Calculated properties

compound  space group  theory  V/N [Å³/atom]
barium hafnium sulfide (BaHfS3)  No. 65  PET-OMat-S (machine-learned potential)  25